Computed values

We ran RPBE//rev-vdW-DF2 on atomic boron adsorbed as a layer on Ru(10-15) (lateral cell area: 1.35 nm²) (remark: the surface itself rearranges; may be far too high, as forms that rebuild the surface were set aside) and found that its mean formation energy per adsorbate (17.7 per nm², against BH3(g) and H2(g)) is -1.26 eV and its mean formation energy per adsorbate (20.7 per nm², against BH3(g) and H2(g)) is -1.19 eV.
We ran DD-PBE0 on r2SCAN geometries on one excess K atom in hydrogenated a-Si with 10% H (charge q = +1, E_F − E_VBM = E_g/2, mean of the per-cell minimum-energy sites) (remark: not checked against measurements; a learned potential made the glass; the glass settled further in some cells) and found that its solution energy (against a free K atom) is -1.96 eV.